Simulation summary

According to HSE06 on r2SCAN geometries, In$_2$O$_3$ (space group Ia-3) with 4.17% of the O atoms replaced by Se (1.9×10²¹ cm⁻³) (regularly spaced neutral dopants, constrained to the pristine r2SCAN cell, no SO coupling) (remark: not checked against measurements) has a theoretical mean energy of the lowest impurity band in the gap (above the valence band edge) of 0.47 eV, a theoretical bottom of the lowest impurity band in the gap (above the valence band edge) of 0.32 eV, a theoretical top of the lowest impurity band in the gap (above the valence band edge) of 0.63 eV, a filling of the lowest impurity band in the gap of 100 %, a share on Se of the lowest impurity band in the gap of 29 % and a share on Se's neighbors of the lowest impurity band in the gap of 10 %.
According to r2SCAN meta-GGA, O-site-doped In$_2$O$_3$ (Ia-3) with [I]/([I] + [O]) = 1.04% (4.8×10²⁰ cm⁻³) (regularly spaced neutral dopants, constrained to the pristine r2SCAN cell, no SO coupling) (remark: not checked against measurements) has a theoretical mean energy of the lowest impurity band in the gap (above the valence band edge) of 0.07 eV, a theoretical bottom of the lowest impurity band in the gap (above the valence band edge) of 0.05 eV, a theoretical top of the lowest impurity band in the gap (above the valence band edge) of 0.090 eV, a filling of the lowest impurity band in the gap of 100 %, a share on I of the lowest impurity band in the gap of 16 % and a share on I's neighbors of the lowest impurity band in the gap of 3 %.